Calculated properties

AuBO2 (space group I-42d) / MACE-MPA-0 (machine-learned potential) / formation energy from the elements -1.07 eV per atom